Calculated properties

Within r2SCAN ΔSCF on r2SCAN+rVV10 geometries, a C atom (in C4H12NSi; bonded to 2 H, N and C; C-N 1.50 Å, C-C 1.53 Å) of the adsorbed product of the step O-H* + SiH2(NEt2)2 → O-SiH2(NEt2)* + HNEt2 on hydroxylated monoclinic HfO2(-111), with 2.3 terminal OH, 2.3 bridging OH and 2.3 H2O per nm² (coverage 0.76 per nm²) (remark: its lab check passed, but had no case like this; the product may have lower forms) is found to have a C 1s core-level binding energy (CLBE, from the surface's pre-adsorption vacuum level, aligned to one measured peak) of 290.22 eV.
A C atom (in C5O5W; bonded to O and W; C-O 1.15 Å, C-W 1.96 Å) of the adsorbed product of the step W(CO)6 → W(CO)5* + CO on α-cristobalite SiO2(101) with 4.9 single silanols per nm² (coverage 0.61 per nm²) was studied in HSE06 ΔSCF on r2SCAN+rVV10 geometries (remark: its lab check passed, but had no case like this; the product may have lower forms), where its C 1s core-level binding energy (CLBE, from the surface's pre-adsorption vacuum level, aligned to one measured peak) equals 292.07 eV.